Calculated properties

[DFT-HSE06] tetragonal CdCu2Ca5 (I4/mcm, #140), r2SCAN structure: mean Fermi velocity vF = 5.40 ×10⁵ m/s
[DFT-PBEsol] Ti3Rh5 (Pbam), r2SCAN structure, axes c < a < b: mean Fermi velocity vF = 3.45 ×10⁵ m/s
[LAK] orthorhombic PtScSi (Pnma, #62), r2SCAN structure, axes b < a < c: mean Fermi velocity vF = 5.52 ×10⁵ m/s
[r²SCAN + SOC] Chevrel-phase Mo6SnS8, r2SCAN structure: mean Fermi velocity vF = 1.71 ×10⁵ m/s
[DFT-PBEsol] rhombohedral MoAl5 (R-3c, #167), r2SCAN structure: mean Fermi velocity vF = 6.52 ×10⁵ m/s
[DFT-PBEsol] cubic HfB12 (Fm-3m, #225), r2SCAN structure: mean Fermi velocity vF = 11.5 ×10⁵ m/s
[DFT-PBEsol] hexagonal close-packed Pb, r2SCAN structure: mean Fermi velocity vF = 13.0 ×10⁵ m/s
[r²SCAN + SOC] Pd2Sb (Cmc21), r2SCAN structure, axes a < c < b: mean Fermi velocity vF = 5.46 ×10⁵ m/s
[DFT-r2SCAN] cubic AlAu2Hf3 (Fd-3m, #227), r2SCAN structure: mean Fermi velocity vF = 2.46 ×10⁵ m/s
[r²SCAN + SOC] orthorhombic Ag2Te2O7 (Imma, #74), r2SCAN structure, axes a < c < b (remark: its Fermi surface is small, so slight doping could change this greatly; it has a gap, or nearly one, in some functional, so may be no metal): mean Fermi velocity vF = 1.77 ×10⁵ m/s
[LAK] trigonal IrGe4 (P3_121, #152), r2SCAN structure: mean Fermi velocity vF = 3.80 ×10⁵ m/s
[DFT-PBEsol] hexagonal NbPbS2 (P6_3/mmc, #194), r2SCAN structure: mean Fermi velocity vF = 8.55 ×10⁵ m/s
[LAK] ScZn12 (I4/mmm), r2SCAN structure: mean Fermi velocity vF = 10.6 ×10⁵ m/s
[DFT-r2SCAN] tetragonal Zn11Ca (I4_1/amd, #141), r2SCAN structure: mean Fermi velocity vF = 8.73 ×10⁵ m/s
[DFT-HSE06] hexagonal Zn5Y (P6/mmm, #191), r2SCAN structure: mean Fermi velocity vF = 9.19 ×10⁵ m/s
[DFT-HSE06] SrCo2Al9 (P6/mmm), r2SCAN structure: mean Fermi velocity vF = 8.82 ×10⁵ m/s